Computed values

According to HSE06, an As-vacancy defect near the Al2O3–In0.5Ga0.5As(001) (cation-terminated) interface (7.9 Å into the In0.5Ga0.5As from interface 1, the upper cation-terminated (001) face of In0.5Ga0.5As against Al2O3, at a site bonded to 2 Ga + 2 In) (remark: one site in one model; one charge is only metastable; the defect moves or rebonds away from this site; not converged with the cell's size; this method missed its lab check) has a defect transition level (-1/-3) above E_V of In0.5Ga0.5As of 1.07 eV, a trap level (-1/-3) below E_C of In0.5Ga0.5As of -0.55 eV, a (-1/-3) charge transition level above the VBM of amorphous Al2O3 of 3.47 eV, a trap depth below the conduction band of amorphous Al2O3, -1/-3 transition of 1.96 eV, a defect transition level (-2/-3) above E_V of In0.5Ga0.5As of 0.98 eV and a trap level (-2/-3) below E_C of In0.5Ga0.5As of -0.46 eV.
According to HSE06, the vacancy–titanium complex (VO–TiHf) in HfO2 (Pca21, #29) (charge +1, spin 1/2, on the O site with 4 Hf at a mean 2.18 Å, about C1 symmetry, nucleus: Hf with 7 O at 2.09 to 2.24 Å, 3.69 Å from the atom with the most spin) (remark: hardly checked against measurements for such a metal; the electron may be partly the host's own; the isotropic part lacks core polarization) has a Hf-177 isotropic HFCC of 7.26 MHz and a ¹⁷⁷Hf anisotropic hyperfine parameter b (A∥ = a + 2b) of 0.38 MHz.
At the HSE06 ΔSCF on r²SCAN+rVV10 geometries level, a surface O atom (bonded to 2 Al, and to Al of the adsorbate; 0.3 Å below the adsorbate-free surface's top heavy atom) beside intact adsorbed AlCl3 on clean amorphous Al2O3 (coverage 0.90 per nm²) (remark: its lab check passed, but had no case like this; one small patch, and a learned potential made the glass; partly dissociated, with a bond stretched by over 18%; a bond of the surface opens) shows an O 1s BE (vs. E_vac of the adsorbate-free surface, one-point calibration to experiment) of 537.40 eV and a ΔBE(O 1s) vs. the substrate peak of 0.58 eV.
According to RPBE, NbSi2 (P6222, #180) (C40 structure, in shear on (0001) along [-12-10], other stresses relaxed) (remark: not checked against measurements) has an engineering shear strain γ_m corresponding to the stress maximum of 21 %.